Task: estimate the HISS result for a (100)-oriented surface of SrPt2CuGa intermetallic (space group No. 119) (6.3 Å film) (remark: doubtful).
Answer: density of states N(E) averaged over approximately EF ± 0.2 eV 0.226 states/eV per atom

Q: What does GGA-PBEsol give for Sn on the Ni site in ε-Ni3N (1 in 18)?
A: The density of states N(E) averaged over approximately EF ± 0.4 eV is 0.579 states/eV per atom.